Compound	Symmetry	System	Functional	Remark	ΔHf [eV per atom]
ordered Ta0.75Nb0.25NiSi	Pm, No. 6	-	DFT-r2SCAN	-	-0.72
BaCaPb intermetallic	P4/nmm, No. 129	-	rev-vdW-DF2	-	-0.61
ScGeSe	P4/nmm, No. 129	-	N12	doubtful: it includes the strain energy of another functional's geometry	-1.02
Cs2PbGeSb2	Cm	-	BEEF-vdW	doubtful: it includes the strain energy of another functional's geometry	-0.27
TiSnTaS6 (titanium tin tantalum sulfide)	Cm, No. 8	two-dimensional structure, layer count 1	r²SCAN+D3(BJ)	-	-1.04
ScAgZn2 intermetallic	Fm-3m, No. 225	-	DFT-HSE06	doubtful: it includes the strain energy of another functional's geometry	-0.27
Zr3Pt2PdAlIn2	Amm2	-	MS-B86bl	-	-0.92
ordered W0.8Mo0.2S1.4Se0.6	Cm, No. 8	-	PET-OMat-S+D3(BJ) (machine-learned potential)	-	-0.84
Sc2TiZn3 intermetallic	P4/mmm, No. 123	-	GAM	doubtful: it includes the strain energy of another functional's geometry	-0.18
ordered Sr2Zn0.5Cd0.5Ge2OS6	P-4, No. 81	-	DFT-r2SCAN	-	-1.45
Ag2SrTeS	Cmcm, No. 63	-	PET-MAD-S 1.6+D3(BJ) (machine-learned potential)	-	-0.89
Mo4W2Si3	C2	-	PET-OMat-S (machine-learned potential)	-	0.35